First-principles data

Cs2AuCl (#63), +1.2% biaxial strain in the (001) plane; DD-r2SCANH; theoretical energy band gap 1.78 eV
InAl3N2As2 (#156), at 20 GPa; DFT (r2SCAN); average volume per atom 15.2 Å³/atom
Ba2Mg3Al (#166); HSEsol; near-Fermi-level density of states (DOS, window half-width ≈ 0.2 eV) 0.663 states/eV per atom; arithmetic mean of the Voigt and Reuss shear moduli 16.40 GPa; Hill-averaged Young's modulus 41.00 GPa; elastic stiffness c11 49.48 GPa; elastic stiffness c12 17.69 GPa; elastic stiffness c13 15.79 GPa
Zr5Ta (#189); LDA (VWN); near-Fermi-level density of states (DOS, window half-width ≈ 0.2 eV) 1.367 states/eV per atom
Lu2O2Se (P-3m1); DFT (r2SCAN); wavenumber of the lowest-lying optical phonon at the Brillouin zone centre (negative if imaginary) 102.5 cm^-1; mean electronic dielectric constant ε∞ 5.250; n∞ (orientational average) 2.291; birefringence Δn (ne − no) -0.007
CsRb2Bi3Te2SSe3 (#8); DFT (PBEsol); ΔEf -0.71 eV atom⁻¹
InGaSe2 (#8); PET-OMAD-S+D3(BJ) (machine-learned potential) (remark: doubtful: it relaxed to a cell whose proportions differ from the given one's by over 8%); average volume per atom 23.7 Å³/atom
In2Ge2Ga2TeSe5 (#38); PET-MAD-S 1.6 (machine-learned potential) (remark: doubtful: the cell and its end members may not have kept one structure); mixing enthalpy with respect to I4mm InGeGaTe3 and I4mm InGeGaSe3 -1.424 meV atom⁻¹
Sr2ZrTiO6 (#12), +1.6% biaxial strain in the (001) plane, other dimensions held; DFT (r2SCAN); ε(0) 161.0
In2As2STe5 (#160); B3PW91; theoretical lowest direct bandgap 1.308 eV
Li2Ta2SeS3 (P3m1); DFT (r2SCAN); length of lattice vector a 3.383 angstrom; c 13.11 angstrom; theoretical density 7.041 g/cc; nearest-neighbor distance averaged over all atoms 2.521 angstrom; d_min(Se–first shell) 2.592 angstrom; first-shell Se bond distance (max.) 2.658 angstrom
NiAl (#59); SCAN+rVV10; near-Fermi-level density of states (DOS, window half-width ≈ 0.2 eV) 0.536 states/eV per atom; average electron speed at the Fermi level 4.785 10⁵ m/s
Mg4SnSiO8 (I-4); r2SCAN+D3(BJ)-ATM; ε(0) 9.0
Pb4CdSe5 (#166); B1WC; theoretical energy band gap 0.81 eV
Ti2NbC2 (#15); PET-OMat-S (machine-learned potential); bulk elastic modulus 171 GPa
TiCoAl (#107), -1.5% uniaxial strain along [001]; AM05; average volume per atom 13.2 Å³/atom
Pb2CdSn3Se6 (#12); PET-MAD-S 1.6 (machine-learned potential); average volume per atom 27.7 Å³/atom
half-Heusler NbIrGe, +3% uniaxial strain along [111], other dimensions held; DFT (r2SCAN); strain energy Es 15.89 meV atom⁻¹; tension-positive uniaxial stress 9.413 GPa
K2NaPO4 (#82); DFT (PBEsol) (remark: without LO-TO splitting); top zone-centre optical mode 972 cm^-1
BaSrCaFeO6 (F-43m); DFT (LDA) (remark: doubtful: it includes the strain energy of another functional's geometry); ΔEf -2.45 eV atom⁻¹
L21 NbCo2Al; BEEF-vdW; net magnetization 0.50 μB/atom [measured: saturation moment per atom 0.338 μB (L2_1)]
MoP2 (C2/m); DFT (r2SCAN); near-Fermi-level density of states (DOS, window half-width ≈ 0.2 eV) 0.224 states/eV per atom
BaPtZn2Sn (#107); hybrid DFT (HSE06); theoretical energy band gap 0.00 eV
Ca3BAsO3 (P63/mmc); DFT (LDA); theoretical lowest direct bandgap 2.121 eV